formula  symmetry  method  remark  result
HgCoRhTa  #119  SevenNet-0 (machine-learned potential)  doubtful: it relaxed to a cell whose proportions differ from the given one's by over 8%  atomic volume 15.8 Å^3/atom
Al4Co5  I4/mmm  HSE06  -  calculated energy band gap 0.00 eV